First-principles data

| compound | space group | functional | calculated band gap [eV] |
|---|---|---|---|
| AlBN₂ | P4̄m2 | r2SCAN+D3(BJ) | 3.63 |